| compound | space group | theory | result |
|---|---|---|---|
| orthorhombic Br6CaTh | Pmma | HSE06 hybrid DFT | calculated lowest direct bandgap 3.29 eV; calculated band gap including spin-orbit coupling 3.18 eV; calculated smallest same-k valence-to-conduction gap with SOC 3.18 eV |
| melilite-type CoK2O7V2 | - | r²SCAN+U | electron occupation of the 3p subshell per potassium atom 6.0; barycentre of the filled part of the K 3p band referenced to the valence band edge Ev -11.94 eV; electron occupation of the 3d subshell per cobalt atom 7.1; barycentre of the filled part of the Co 3d band referenced to the valence band edge Ev -2.59 eV; electron occupation of the 3d subshell per vanadium atom 2.9; barycentre of the filled part of the V 3d band referenced to the valence band edge Ev -3.87 eV |
| monoclinic ordered Mg0.125Zn0.875O | Cm | r2SCAN meta-GGA | rigidity modulus 42.9 GPa; elastic modulus 117 GPa; Poisson's ratio σ 0.37; volumetric mass density 5.36 g cm⁻³; inverse volume compressibility 146 GPa; universal anisotropy index A^U 0.06 |
| tetragonal Ga2Hf2Nb | P4/mbm | r2SCAN meta-GGA | E_f -0.49 eV per atom |